With r²SCAN ΔSCF on r²SCAN+rVV10 geometries, we obtain for a surface Pt atom (bonded to 9 Pt, and to N of the adsorbate; 0.1 Å above the adsorbate-free surface's top heavy atom) beside intact adsorbed NH3 on bare Pt(111) surface (surface concentration Γ = 0.94 nm⁻²) a Pt 4f7/2 core-level binding energy relative to E_F (calibrated against one experimental peak) of 71.44 eV, a Pt 4f7/2 binding energy shift relative to the substrate peak of 0.37 eV, a Pt 4f7/2 core-level shift excluding final-state screening, relative to the same line of the substrate of 0.27 eV and a core-hole screening contribution to the Pt 4f7/2 BE shift relative to the substrate signal of 0.10 eV.
With r²SCAN, we obtain for Zn substituting for Cu at the Σ5 (310)[001] symmetric tilt grain boundary in θ-CuAl2 (solute concentration per unit boundary area: 1.1 nm⁻²) (remark: may include another fault beside the boundary; the solute's site lies off the boundary plane) a closest Zn-Cu approach of 2.33 Å, a closest Zn-Al approach of 2.49 Å, a zinc solute charge by Bader partitioning of -1.29 e and a GB expansion along the plane normal, referenced to the clean GB of 0.03 Å.
With r²SCAN+rVV10, we obtain for a surface O atom (bonded to H and Ta, and to Hf of the adsorbate; level with the adsorbate-free surface's top heavy atom) beside the adsorbed product of the step O-H* + O-Hf(NMe2)3* → (O)2Hf(NMe2)2* + HNMe2 (earlier: Hf(NMe2)4 binds at O-H and loses NMe2 as HNMe2) on a-Ta2O5 with OH coverage of 4.7 nm⁻² (surface concentration Γ = 0.79 nm⁻²) (remark: one small patch, and a learned potential made the glass; the surface is metastable, as it has a lower form; the product may have lower forms) a length of the O–H bond of 0.96 Å, a length of the O–Ta bond of 2.09 Å and a bond length between surface O and adsorbate Hf of 2.18 Å.
With rev-vdW-DF2, we obtain for the sublimation Li4(C4F9O)4(s) → Li4(C4F9O)4(g) (C4F9O has SMILES [O-]C(C(F)(F)F)(C(F)(F)F)C(F)(F)F) (molecular crystal, space group P21/c, 4 formula units per primitive cell) (remark: this method missed its lab check on differences between like compounds; the molecule's bonding changes as it leaves the crystal; this functional's sublimation energies depend on the pseudopotentials) a static sublimation energy without vibrational contributions of 105.5 kJ/mol, an approximate solid-to-gas enthalpy change at 298 K (static energy change − 2RT) of 100.5 kJ/mol, a static sublimation energy without molecular relaxation of 110.4 kJ/mol and an energy of the gas-phase optimised molecule relative to the isolated molecule in its crystal conformation of -5.0 kJ/mol.
Calculations on substitutional Rh on the B site in cubic BP with HSE06 yield a lowest stable defect charge state of -1 e.
Calculations on the complex formed by a Na interstitial defect and substitutional Al on the Si site in alpha-quartz SiO2 (space group P3221) (charge +1, spin 1/2, about C1 symmetry, nucleus: Na with 6 O at 2.18 to 2.55 Å, part of the defect, 3.45 Å from the atom with the most spin) with PBEsol on HSE06 geometries (remark: HSE06, which gave the structure, may spread the hole too far) yield a ²³Na NQCC of -5.08 MHz and a N↑ − N↓ in the atom's Voronoi cell of 0.000 electrons.
With r²SCAN+rVV10, we obtain for a free-standing (001) film of 6 cation layers cut from α-PbO2-type (Pbcn) GeO2 (indexed on a 4.3 × 5.3 × 4.8 Å cell, 2×1 cell, with 2 H2O taken up on each face per 46 Å² cell) (remark: not checked against measurements; sensitive to the arrangement of H) an abs(E_vac(top face) − E_vac(bottom face)) of 0.00 eV and a ΔIP vs. bare film (bulk VBM reference, mean of both surfaces) of -1.46 eV.
With DD-PBE0 on HSE06 geometries, we obtain for substitutional Os on the Zr site in monoclinic ZrO2 (charge +1, spin 3/2, about C1 symmetry, nucleus: O with 1 Os at 1.90 Å and 2 Zr at 2.12 to 2.23 Å, 1.9 Å from the atom with the most spin) an a_iso(¹⁷O) of -4.87 MHz, a ¹⁷O anisotropic HFCC A_aniso (A∥ = A_iso + 2A_aniso) of 5.44 MHz, a C_Q(¹⁷O) of -4.16 MHz and a N↑ − N↓ in the atom's Voronoi cell of 0.191 electrons.
With r²SCAN+rVV10, we obtain for (Ba, Nb) co-doped monoclinic ZrO2 (P21/c) with 6.25% Ba and 12.5% Nb on the cation sites (fully relaxed Zr26Nb4Ba2O64 supercell, one special quasi-random structure) (remark: not checked against measurements) a B_H of 131 GPa and a Hill-averaged shear modulus of 71 GPa.
With PBEsol ΔSCF on r²SCAN+rVV10 geometries, we obtain for a C atom (bonded to 3 H and C; one of 4 alike) of intact adsorbed SiH2(NEt2)2 on a-Al2O3 with OH coverage of 7.2 nm⁻² (surface concentration Γ = 0.45 nm⁻²) (remark: not checked against measurements; one small patch, and a learned potential made the glass; the surface is metastable, as it has a lower form) a C 1s chemical shift with respect to C bonded to 3 H and C in BDEAS vapor of -0.10 eV.
With LAK with a full core hole on r²SCAN geometries, we obtain for an O atom (of a hydroxyl; neighbours Ga at 1.85 Å (which has 4 O), Zn at 2.18 Å (5 O); H at 0.972 Å; 0.97 Å from the defect) at interstitial H (charge +1; as a hydroxyl; nearest metals Ga at 2.4 Å, Zn at 2.5 Å, Ga at 3.1 Å, In at 3.2 Å and Zn at 3.7 Å) in amorphous In-Ga-Zn-O (In:Ga:Zn = 3:2:1) (broadening width 1 eV, energies corrected to reproduce the experimental peak in ZnO) (remark: such values missed their lab check; a learned potential made the glass) an O K-edge absorption onset at a cross section of 0.25 Mb of 533.43 eV, an intensity-weighted mean energy of the O K-edge absorption (528–548 eV) of 538.90 eV and an E_peak of the O K-edge absorption (single peak) of 536.2 eV.
With r²SCAN, we obtain for a Si vacancy near the interface of pseudomorphic Si on Si0.75Ge0.25(001) (depth 2.0 Å in Si (interface 1), site coordinated by 4 Si) (remark: one site in one model; a nearby site is lower; a lower state of another sort isn't counted; the same calculation in HSE06 missed its lab check) an effective correlation energy U_eff at charge state +1 of 0.10 eV, an effective correlation energy U_eff at charge state 0 of 0.49 eV and an effective correlation energy U_eff at charge state -1 of 0.23 eV.